Simulation summary

At the the RPA on the spins' coupling (on r²SCAN+U's orbitals) level, Ca3VO4 in Pm-3m shows a RPA energy difference ΔE = E(AFM) − E(FM) of -49 meV per magnetic atom and an exchange coupling J through a single anion (RPA) of -8.1 meV.